At the PBE+U level, VFe8Zn3O16 (space group P-4m2) shows a formation energy of -1.77 eV/atom.
According to PBEsol+D3, tetragonal Mg2 Sr1 Tl1 (space group P4/mmm) has a density of states within about 0.2 eV of the Fermi level of 0.539 states/eV per atom and a mean Fermi velocity of 6.467 10⁵ m/s.